First-principles data

compound, symmetry, system, theory, remark, result
HfTi4Se10, P-3m1, -, LDA, -, DOS within ~0.4 eV of EF 0.308 states/eV per atom
InHgAsS₃, "Cc, no. 9", on the lattice of AgHgAsS3, PBE, -, average nearest-neighbor distance ⟨dNN⟩ 2.419 Å; mean bond length between the In site and its 4 nearest neighbours 2.936 Å
WTeO₆, "P4/mmm, no. 123", -, MACE-MPA-0 (machine-learned potential), -, elastic stiffness coefficient c44 65.55 GPa
PdVGeSi, "Pm, no. 6", -, r²SCAN, -, formation energy per atom -0.30 eV per atom
Mg₅ZnO₆, "C2/m, no. 12", -, PBEsol+U, doubtful, direction-averaged hole mass mh (harmonic mean) 1.957 m₀
TaNbMoP₃, "Amm2, no. 38", -, PBEsol, -, DOS within ~0.4 eV of EF 0.349 states/eV per atom
KCd₄La, "F-43m, no. 216", -, PET-MAD-S 1.6 (machine-learned potential), -, lowest zone-centre optic mode frequency (negative when imaginary) 65.97 1/cm
WMoS2Se2, R3m, at 3 GPa, PBE+D3(BJ), without LO-TO splitting, highest Γ-point phonon frequency 449 1/cm
Ba₄Cr₃O₁₀, "I4/mmm, no. 139", -, PBE+U, -, unit-cell parameter a 3.994 Å; unit cell dimension c 29.37 Å
CuGaC, F-43m, -, WC, -, DOS within ~0.2 eV of EF 0.047 states/eV per atom
TaZrS₄, "P2/m, no. 10", -, rev-vdW-DF2, doubtful: it includes the strain energy of another functional's geometry, formation energy per atom -1.44 eV per atom
Au₂In₃Sb, "R3m, no. 160", -1.5% biaxial strain in the (0001) plane, PBEsol, -, DOS within ~0.2 eV of EF 0.374 states/eV per atom; half-trace of the in-plane stress tensor (compression negative) -1.012 GPa